{"formula": "BiSbOS2", "case": "sheet", "xc": "SCAN", "remark": "doubtful", "EA [eV]": 3.11}
{"formula": "Al5InN6", "sg": "P31m, No. 157", "case": "(10-10) face, 14.4 Å thick film", "xc": "PBE", "EA [eV]": 3.57}
{"formula": "LiC", "sg": "Immm, No. 71", "case": "(010) face, 12.1 Å thick film", "xc": "HSE06@PBE", "EA [eV]": 3.18}
{"formula": "ferroelectric LiTaO3", "case": "(11-20) face, 10.3 Å thick film", "xc": "PBE", "EA [eV]": 3.26}
{"formula": "SnBiSbTe4", "sg": "C2/m, No. 12", "case": "two-dimensional crystal, number of layers: 2", "xc": "r²SCAN+rVV10", "EA [eV]": 4.29}
{"formula": "AlGaTe2", "case": "two-dimensional crystal", "xc": "r²SCAN", "EA [eV]": 3.53}
{"formula": "α-cristobalite SiO2", "sg": "P4_12_12, No. 92", "case": "(100) face, 5.0 Å thick film", "xc": "PBEsol", "EA [eV]": 2.92, "measured": "SiO2 (phase not stated): electron affinity 0.9 eV"}
{"formula": "AlN", "sg": "F-43m, No. 216", "case": "(110) face, 9.3 Å thick film", "xc": "HSE06", "EA [eV]": 2.70, "measured": "AlN (phase not stated): electron affinity 1.9 eV (clean surface, approximate)"}
{"formula": "Sb2SSeTe", "sg": "Pm, No. 6", "case": "two-dimensional crystal, number of layers: 3", "xc": "r²SCAN+D3(BJ)", "remark": "doubtful", "EA [eV]": 4.36}
{"formula": "diamond cubic Si", "sg": "Fd-3m", "case": "(111) surface, 9.5 Å film, hydrogen-capped", "xc": "revTPSS", "EA [eV]": 3.78}
{"formula": "Sb2Se2Te", "sg": "R3m, No. 160", "case": "two-dimensional crystal, number of layers: 2", "xc": "LDA", "remark": "doubtful", "EA [eV]": 4.49}
{"formula": "CuPt-ordered InGaSb2", "case": "(11-20) face, 6.8 Å thick film", "xc": "PBE", "EA [eV]": 4.43}
{"formula": "Ga2AsP", "sg": "Cm, No. 8", "case": "(010) face, 11.7 Å thick film", "xc": "LDA", "EA [eV]": 4.20}
{"formula": "SnSSe", "case": "sheet", "xc": "PBE", "EA [eV]": 5.35}
{"formula": "In2GaP2As", "sg": "Imm2", "case": "(010) surface, 18.4 Å film", "xc": "r²SCAN", "EA [eV]": 4.00}
{"formula": "BiSbSe3", "sg": "Cc, No. 9", "case": "(010) face, 11.2 Å thick film", "xc": "rSCAN", "EA [eV]": 4.02}
{"formula": "CdZnO2", "sg": "P3m1, No. 156", "case": "(11-20) face, 6.8 Å thick film", "xc": "PBEsol", "EA [eV]": 4.97}
{"formula": "zinc-blende AlAs", "case": "(110) face, 10.1 Å thick film", "xc": "rSCAN", "EA [eV]": 4.50, "measured": "AlAs (F-43m): electron affinity 3.56 eV"}
{"formula": "SnS2", "case": "two-dimensional crystal", "xc": "HSE06", "EA [eV]": 5.04}
{"formula": "Li2Te", "case": "film, in (111) orientation,, around 11 angstroms thick, outermost lithium swapped out for sodium", "xc": "PW91+U", "EA [eV]": 1.13}
{"formula": "SrCaSn", "sg": "Pnma", "case": "(010) surface, 10.3 Å film", "xc": "PBEsol", "EA [eV]": 2.78}
{"formula": "BiSbS3", "sg": "Cm, No. 8", "case": "two-dimensional crystal, number of layers: 2", "xc": "HSE06+D3(BJ)", "EA [eV]": 5.00}
{"formula": "GeS2", "sg": "P42/nmc", "case": "sheet, 1 layer", "xc": "LDA", "EA [eV]": 3.84}
{"formula": "NaC", "sg": "I4_1/acd, No. 142", "case": "(110) face, 11.9 Å thick film", "xc": "LAK", "EA [eV]": 1.73}